Calculated properties

Formula & Space group & System & Functional & Remark & Result \\
\hline
hexagonal NbP (niobium phosphide) & P$\bar{6}$m2, hexagonal & - & PBEsol & - & mean carrier speed at the Fermi energy 3.116 10⁵ m/s \\
orthorhombic CaCuOS & Pmmm, orthorhombic & - & LDA & - & mean carrier speed at the Fermi energy 5.868 10⁵ m/s \\
tetragonal Fe$_2$PdNi intermetallic & P4/mmm, tetragonal & - & PBEsol & doubtful & mean carrier speed at the Fermi energy 4.753 10⁵ m/s \\
beta-CuPd & - & - & rSCAN & - & mean carrier speed at the Fermi energy 4.372 10⁵ m/s \\
simple cubic antimony & - & - & WC+SOC & - & mean carrier speed at the Fermi energy 14.98 10⁵ m/s \\
hexagonal Au$_2$PdSn intermetallic & P$\bar{6}$m2, hexagonal & - & PBE & doubtful & mean carrier speed at the Fermi energy 7.261 10⁵ m/s \\
Au & Im-3m & - & LDA & - & mean carrier speed at the Fermi energy 14.22 10⁵ m/s; elastic stiffness constant C$_{11}$ 186.2 GPa; elastic stiffness constant C$_{12}$ 196.7 GPa; elastic stiffness constant C$_{44}$ 78.91 GPa \\
hcp cadmium & - & - & PBEsol & doubtful & mean carrier speed at the Fermi energy 14.18 10⁵ m/s \\
hexagonal Yb (ytterbium) & P6$_3$/mmc, hexagonal & - & PBEsol+SOC & - & mean carrier speed at the Fermi energy 0.717 10⁵ m/s \\
tetragonal NaEuCd$_2$ intermetallic & P4/mmm, tetragonal & at the lattice parameters of NaEuTl$_2$ & PBEsol & doubtful & mean carrier speed at the Fermi energy 3.529 10⁵ m/s; spin polarisation in the vicinity of the Fermi level 6.37 % \\
cubic ordered Hg$_{0.75}$Zn$_{0.25}$ & Fm$\bar{3}$m, cubic & - & r2SCAN & doubtful & mean carrier speed at the Fermi energy 13.72 10⁵ m/s \\
orthorhombic FeCoPtNi intermetallic & Pmmm, orthorhombic & - & r2SCAN & doubtful & mean carrier speed at the Fermi energy 4.638 10⁵ m/s \\